We ran r²SCAN+rVV10 on a palladium-for-nickel substitution (Pd_Ni) in Mo3Ni (space group Pm-3n) (substitution level 1/8) and found that its near-Fermi-level density of states (DOS, window half-width ≈ 0.4 eV) is 1.026 states/eV per atom. We ran r²SCAN+rVV10 on a copper-for-germanium substitution (Cu_Ge) in GeSb4S7 (space group P-3m1) (substitution level 1/4) (remark: doubtful) and found that its substitution energy is 0.37 eV. We ran DFT-r2SCAN on ordered Hf0.5Zr1.5NiGeSi (space group Cm) and found that its volumetric mass density is 7.885 g/cm³, its nearest-neighbor distance averaged over all atoms is 2.489 Å, its a-axis lattice constant is 9.830 Å, its cell length b is 3.901 Å, its c is 9.596 Å and its β angle of the conventional unit cell is 118.1 deg. We ran r²SCAN+rVV10 on a neutral zirconium-on-rhodium antisite defect (Zr_Rh) in Zr4RuRh (space group P4/mmm) (24-atom supercell) and found that its near-Fermi-level density of states (DOS, window half-width ≈ 0.4 eV) is 0.930 states/eV per atom. When CsMgKTe2 (space group C2/m) is calculated with EV93, the calculated band gap is 2.05 eV. We ran HSE12+SOC on the (100) face of CaAu2Si2 (space group I4/mmm) (12.9 Å thick) and found that its work function Φ is 4.41 eV. We ran DFT-r2SCAN on the (010) face of AuCuF6 (space group P2_1/c) (5.5 Å thick) and found that its surface energy γ is 0.43 J/m². When ScTa3Nb5 (space group Imm2) is calculated with PET-OMAD-S (machine-learned potential), the mean atomic volume is 18.0 Å3/atom. When ordered Ge1.5Si15.5Ga (space group Fmm2) (far configuration) is calculated with DFT-PBEsol (remark: doubtful), the pair interaction energy (negative = attractive) is 0.059 eV. We ran WC on a rhenium-for-magnesium substitution (Re_Mg) in wurtzite-derived Mg2PN3 (substitution level 1/16) and found that its calculated gap between the highest occupied and lowest unoccupied levels is 0.490 eV. When ZrTa4C3 (space group P6_3/mmc) is calculated with SOGGA11, the formation energy from the elements is -0.74 eV atom⁻¹. We ran rev-vdW-DF2 on VS2H (space group R3m) and found that its mean atomic volume is 13.1 Å3/atom.